Calculated properties

Within HISS, the V$_\text{Ge}$–O$_\text{i}$ center in zinc-blende GeSi (an ordered alloy, net spin 1 μB at charge -1 and 0 μB at charge -2) (remark: the same atoms are lower as another defect; such values missed their lab check) is found to have a ΔE$_{rel}$ at q = -1, initial geometry q = -2 of 0.17 eV, a HR factor, q = -1, starting at the q = -2 geometry of 11, an effective vibrational energy ħΩ of the charge -1 state along the -1/-2 configuration coordinate of 16 meV, a ΔE$_{rel}$ at q = -2, initial geometry q = -1 of 0.17 eV, a HR factor, q = -2, starting at the q = -1 geometry of 11 and an effective vibrational energy ħΩ of the charge -2 state along the -1/-2 configuration coordinate of 16 meV.
Within r2SCAN + T-matrix and Boltzmann transport, Se$_\text{N}$ in beta-N$_4$Si$_3$ (2c (on the threefold axis) N site, charge -1, no free-carrier scattering, 1e20 defects/cm³, averaged over directions) (remark: this method missed its lab check on dopants that give free carriers; the defect's scattering is probably a little low; may not be converged in the phonon mesh; this method makes the pure crystal's conductivity far too high) is found to have a κ$_{lat}$ at room temperature with boundary scattering (L = 20 nm) of 16.0 W/(m K), a κ$_{lat}$ at room temperature with boundary scattering (L = 100 nm) of 28.3 W/(m K) and a κ$_{lat}$ at room temperature with boundary scattering (L = 1000 nm) of 45.6 W/(m K).
N on O's site in theta-Al2O3 (C2/m) (on the O site with 3 Al neighbours at a mean 1.79 Å, net spin 1 μB at charge 0 and 0 μB at charge -1, in a metastable form at charge -1) was studied in HSE06 (remark: such energies were too low in their lab check), where its vertical emission energy for radiative electron capture at charge state 0 equals 1.97 eV, its vertical optical ionization energy, electron to the conduction band, initial charge state -1 equals 4.60 eV, its vertical transition energy for radiative hole capture, initial charge state -1 equals 1.98 eV and its vertical excitation energy from the VBM to the defect level, initial charge state 0 equals 4.60 eV.
Within PBEsol on HSE06 geometries, Al on Ge's site next to Al on Ge's site in rutile GeO2 (P42/mnm) (charge -1, spin 1/2, about Cs symmetry, nucleus: Al with 6 O at 1.84 to 2.01 Å, part of the defect, 2.01 Å from the atom with the most spin) is found to have a quadrupole coupling constant C$_Q$(²⁷Al) of -3.89 MHz and a spin density integrated over the atom's Voronoi cell of -0.005 electrons.
Within HSE06, Mn$_\text{B}$ in zinc-blende BN (charge -1, spin 5/2, about Td symmetry, nucleus: B with 4 N at 1.56 to 1.57 Å, 4.44 Å from the atom with the most spin, mean of 12 alike) is found to have a C$_Q$(¹¹B) of 0.07 MHz and a spin density integrated over the atom's Voronoi cell of 0.000 electrons.
Al(CH$_3$CH(CH$_2$)CH$_3$)F$_2$(ad) dissociation to Al(CH$_3$CH(CH$_2$)CH$_3$)F(ad) + F(ad) over Ni$_2$Al$_3$(10-11) (Al termination) was studied in r2SCAN+rVV10//rev-vdW-DF2 (remark: this method puts whole depositions too far uphill), where its ΔE$_{rxn}$ (species adsorbed separately) equals 0.35 eV.
Within r2SCAN on HSE06 geometries, the Ag$_\text{Zn}$–V$_\text{Zn}$ center in zincite (OZn) (charge -2, spin 1/2, about Cs symmetry, nucleus: Zn with 4 O at 1.89 to 1.99 Å, 3.19 Å from the atom with the most spin, mean of 2 alike) is found to have a ⁶⁷Zn quadrupolar coupling constant C$_Q$ of -11.7 MHz and a spin density integrated over the atom's Voronoi cell of 0.006 electrons.
(Zn, Hf)-codoped w-GaN with Zn on 8.33% and Hf on 8.33% of cation sites ((0001) film at +2% biaxial strain, one quasi-random Ga40Zn4Hf4N48 cell, uniform polarization reversal through the layered hexagonal structure) was studied in r2SCAN+rVV10 (remark: not checked against measurements), where its transition-state energy for polarization switching, relative to the initial polar state equals 359.8 meV per formula unit, its reaction energy of polarization switching, E$_{final}$ − E$_{initial}$, without dopant rearrangement equals -0.7 meV per formula unit and its ferroelectric polarization P$_s$ along c, half of the total reversal 2P_s equals 119.0 μC/cm2.
Within HSE06, F on O's site next to Ga on Sn's site in rutile SnO2 (P42/mnm) (charge +1, spin 1/2, about Cs symmetry, nucleus: F with 2 Sn at 2.14 to 2.15 Å and 1 Ga at 2.36 Å, part of the defect, 3.17 Å from the atom with the most spin) (remark: in a test radical the isotropic part was over 25% off the all-electron value) is found to have a ¹⁹F principal hyperfine coupling constant (smallest in magnitude) of -1.51 MHz, a principal value of A(¹⁹F) with the second-largest magnitude of -5.04 MHz, a ¹⁹F principal hyperfine coupling constant (largest in magnitude) of -5.63 MHz and a core spin-polarization component of the ¹⁹F isotropic HFCC of 0.79 MHz.
Within ωB97X-D3(BJ), the transition state for conversion of BBr$_3$ and (CH$_3$)$_3$CNH$_2$ into BBr$_2$NHC(CH$_3$)$_3$ and HBr by homogeneous vapor-phase protonolysis (singlet path) is found to have an unsigned imaginary frequency ν$_i$ of 256 cm-1 and a total Hirshfeld charge of the reactant 1 fragment of -0.34 e.
the aqueous oxidation of the Ge-Ge bond of Ge(OGeH3)3-GeH3 (a cluster model of germanium under its native oxide) by peracetic acid (3 further explicit waters, etchant at 1 mol/L, multistep oxidation) was studied in PBE0-D3(BJ)/SMD//B3LYP-D4 (remark: this method missed its lab check; B3LYP-D4 and ωB97M-V disagree, so the saddle may be misplaced; ωB97M-V's barriers for Ge and SiGe are far above those from measured etch rates), where its Gibbs free energy of activation ΔG‡ at 25 °C for the greatest climb from the reactants or any previously reached minimum equals 91.8 kJ/mol and its log10 of the per-bond transition state theory rate in s⁻¹ at 25 °C in 1 M etchant equals -3.3.
Within HSE06 on r2SCAN geometries, a Zn atom (bonded to 4 O; 3.70 Å from the defect) at interstitial H (charge +1; as a hydroxyl; nearest metals Zn at 2.3 Å, In at 2.5 Å, In at 2.5 Å, In at 2.7 Å and In at 2.8 Å) in amorphous In-Zn oxide (In:Zn = 1:3) (remark: such values missed their lab check; a learned potential made the glass) is found to have a ⁶⁷Zn quadrupole coupling constant (C_Q) of 36.8 MHz.
Within PBEsol, the band of the symmetric C-H stretch of CH3 bonded to Si (3 modes per cell) at the reacting site after the step Hf-O-H* + SiMe3(NMe2) → Hf-O-SiMe3* + HNMe2 (earlier: HfCl4 binds at O-H and loses Cl as HCl, then H2O replaces the grafted group's Cl with OH, releasing HCl (three times)) on α-cristobalite SiO$_2$(101) surface with 4.9 single silanol groups per nm² (1.6 nm² cell) (remark: not checked against measurements; another conformer than in r2SCAN+rVV10; a dipole slope is far from the other methods'; the product may have lower forms) is found to have an infrared intensity per cell for polarization perpendicular to the surface of 3.0 km/mol.
An O atom (bonded to 3 Ga; 3.86 Å from the defect) at interstitial H (charge +1; as a hydroxyl; nearest metals Ga at 2.3 Å, Ga at 2.4 Å, Ga at 2.4 Å, Ga at 2.5 Å and Ga at 2.9 Å) in Ga$_2$O$_3$ (amorphous) was studied in HSE06 on r2SCAN geometries (remark: such values missed their lab check; a learned potential made the glass), where its oxygen-17 quadrupolar coupling C_Q equals 5.48 MHz.
Within HSE06, F$_\text{i}$ in bixbyite In$_2$O$_3$ (net spin 2 μB at charge +1 and 1 μB at charge 0) (remark: the same atoms are lower as another defect) is found to have a configuration coordinate displacement ΔQ for the +1/0 transition of 2.98 amu^½ Å and a peak atomic displacement for the +1/0 charge-state pair of 0.18 angstrom.
Mn$_\text{Si}$ in β-CSi (3C polytype, charge +1, spin 1, about Td symmetry, nucleus: Mn with 4 C at 1.92 Å, part of the defect and with the most spin) was studied in PBEsol on HSE06 geometries (remark: transition-metal guests' couplings missed their lab check; may be spin-contaminated; the orbital term is left out, and may be large), where its A$_{iso}$(⁵⁵Mn) equals -75.6 MHz and its ⁵⁵Mn anisotropic hyperfine coupling b (A∥ = a + 2b) equals 0.00 MHz.
HCOOH adsorbed on Ru(10-15) precovered with 1.2 dmbd per nm² (1.69 nm² cell, dmbd: 2,3-dimethylbutadiene) was studied in r2SCAN+rVV10//rev-vdW-DF2 (remark: the same calculation in rev-vdW-DF2 missed its lab check on clean surfaces; an adsorbed state may be short-lived; the clean surface's cell may differ in width), where its adsorption energy relative to that on the clean surface (positive = destabilized) equals 0.00 eV.
Within rev-vdW-DF2//r2SCAN+rVV10, the reaction Zr* + 4 F* + HI(g) → ZrF3I(g) + HF(g) at the added Zr atom (originally bonded to 6 F) on β-ZrF$_4$(100) + 1 ZrF$_4$ unit (1.54 nm² cell) (remark: r2SCAN+rVV10 missed its lab check on which materials etch) is found to have an overall reaction energy per removed atom of 1.70 eV.
Within r²SCAN, an extra Rh atom in amorphous TiSi2O6 (charge +1, mean over cells) (remark: not checked against measurements; a learned potential made the glass) is found to have an effective migration barrier over 10 Å, measured from the lowest site of 1.27 eV.
Ni on Zr's site in monoclinic ZrO2 (P21/c) (net spin 1 μB at charge -1 and 2 μB at charge -2) was studied in DD-r2SCAN + one-dimensional multiphonon theory with HSE06 coupling (remark: the host also self-traps holes; from an extrapolated curve; near or past the s-wave limit, so it only shows fast capture; depends on where the coupling is taken; such values missed their lab check badly, and real capture can be far faster), where its hole capture cross section by direct multiphonon emission at room temperature for the defect in charge state -2 equals 6.3e-15 cm².
Within G0W0@ωB97X-D3(BJ)//ωB97X-D3(BJ), gaseous Mo(NMe2)3 (name: tris(dimethylamido)molybdenum) (remark: not checked against measurements) is found to have an E$_B$ of occupied level 1 (numbered from the HOMO, degenerate levels grouped) of 7.3 eV, an E$_B$ of occupied level 2 (numbered from the HOMO, degenerate levels grouped) of 7.4 eV, an E$_B$ of occupied level 3 (numbered from the HOMO, degenerate levels grouped) of 7.5 eV, an E$_B$ of occupied level 4 (numbered from the HOMO, degenerate levels grouped) of 7.7 eV, an E$_B$ of occupied level 5 (numbered from the HOMO, degenerate levels grouped) of 8.4 eV and an E$_B$ of occupied level 6 (numbered from the HOMO, degenerate levels grouped) of 11.1 eV.
P$_\text{i}$ in hexagonal Co (P6$_3$/mmc) (ferromagnetic, under 1 bar of P2, if no compound forms) was studied in r2SCAN on rescaled RPBE geometries (remark: not checked against measurements; this functional tends to overestimate metals' moments), where its log10 of the equilibrium concentration of dissolved P in atoms per host atom at 100 °C equals -22.0, its log10 of the equilibrium concentration of dissolved P in atoms per host atom at 400 °C equals -14.0 and its log10 of the equilibrium concentration of dissolved P in atoms per host atom at 800 °C equals -10.3.
Within r2SCAN+rVV10 on rev-vdW-DF2 geometries, an ordered monolayer of the sulfonic acid C18H38O3S (R-SO3H → RSO3* + ½ H2, R = octadecyl) on clean Al(111) single-crystal surface (remark: not checked against measurements; a thicker slab binds a little more weakly; a small difference, which magnifies errors) is found to have a ΔE$_{rxn}$ per additional molecule for a coverage change from 3.63 to 4.15 nm⁻² (exothermic if negative) of -3.3 eV and a ΔE$_{rxn}$ per additional molecule for a coverage change from 4.15 to 4.84 nm⁻² (exothermic if negative) of -3.2 eV.
A Ga atom (bonded to 4 O; to 5 O without the defect; 2.43 Å from the defect) at an O vacancy holding two H (charge +2; as one H on metal and a hydroxyl; the missing O was bonded to 1 In, 1 Ga and 2 Zn; nearest metals Zn at 2.0 Å, Zn at 2.0 Å, In at 2.2 Å, Ga at 2.4 Å and Zn at 3.4 Å) in amorphous In-Ga-Zn oxide (In:Ga:Zn = 1:1:2) was studied in r²SCAN (remark: not checked against measurements; a learned potential made the glass; without the cell's charged background, about 0.2 eV higher per unit of positive charge; with the core hole its sign may differ), where its initial-state chemical shift of the Ga 1s binding energy from its mean in the defect-free film equals 0.71 eV and its initial-state contribution to the Ga 1s binding energy shift, referenced to the same atom with no defect present equals 0.29 eV.
Fe$_\text{Ru}$ in cubic RuTi (Pm-3m) was studied in PBEsol on r2SCAN geometries (remark: not checked against measurements), where its dissolution energy of Fe with elemental bulk Fe and Ru as reference states equals 0.67 eV.
Interstitial Zn (Zn$_\text{i}$) diffusion in hexagonal Ti (P6$_3$/mmc) was studied in RPBE on r2SCAN geometries (remark: not checked against measurements; activation energies built on it missed their lab check), where its 3D migration barrier equals 0.41 eV and its activation energy for migration as a true interstitial, with no stop on a host atom's site equals 0.18 eV.
O at the coincidence interface of Mo(110) with two sheets of graphene (most stable site, one solute atom per 1.12 nm², matched at 16:22 surface cells, rotated by 6.2°, graphene strained by -0.1% and -2.6%) was studied in r2SCAN+rVV10 (remark: an idealized interface, with no sites tried inside the graphene), where its closest O-Mo separation at the solute atom equals 1.97 angstrom, its closest O-C separation at the solute atom equals 2.32 angstrom, its Bader charge of the O solute equals -1.14 e and its V$_{Voronoi}$ of the O solute equals 11.2 Å3.
Within DD-r2SCAN, the Ta$_\text{Hf}$–H$_\text{i}$ center in monoclinic HfO$_2$ (in its lowest form at each charge) (remark: not checked against measurements) is found to have a relaxation volume of the defect with charge 0 of -2.1 Å3, a dE_f/dε for biaxial strain in the (001) plane, tension positive, q = 0 of -12 meV/% and a strain derivative of the defect formation energy under uniaxial tension along [100], charge state 0 of 4 meV/%.
Within r²SCAN, a two-Si-coordinated N dangling bond with extra H near the interface of Si$_3$N$_4$ and the polar faces of Al$_{0.25}$Ga$_{0.75}$N (4.6 Å into the amorphous Si3N4 from interface 2, the N face, (000-1), of Al0.25Ga0.75N against Si3N4) (remark: one site in one model; this method missed its lab check) is found to have a N-H bond distance, charge state 0 of 1.017 angstrom, a harmonic ν(N-H) at charge state 0 of 3476 cm-1, a N-H stretching-mode wavenumber including anharmonicity, charge state 0 of 3328 cm-1, a harmonic vibrational frequency of the N-D stretch, charge 0 of 2540 cm-1 and an anharmonic fundamental N–²H stretch wavenumber, charge state 0 of 2460 cm-1.
Within rev-vdW-DF2, CH$_2$CO* → CH$_2$* + CO* on Rh(100) (remark: this method missed its lab check) is found to have an activation barrier relative to the adsorbed reactant of 0.69 eV and a transition-state energy relative to the gas-phase reactant of -1.58 eV.
AlH(N(CH$_3$)$_2$)2 on the Al/Ru-terminated RuAl(110) surface was studied in detailed balance with unit sticking on rev-vdW-DF2 (remark: this method missed its lab check on binding energies), where its log10 k$_{des}$(200 °C) in s⁻¹ equals -17.6, its log10 k$_{des}$(300 °C) in s⁻¹ equals -11.1 and its log10 k$_{des}$(400 °C) in s⁻¹ equals -6.6.
Within r2SCAN+rVV10, the ligand transfer F* + Zn(C2H5)2 → C2H5* + ZnF(C2H5), which hands C2H5 to a top Al atom (originally bonded to 4 F and 2 O) on amorphous AlOF (1.39 nm² cell) (remark: one site of one small amorphous model; the ligand ends on another atom; the starting site has a lower form) is found to have a d(C-Al) in the product for the intended bond of 3.24 angstrom.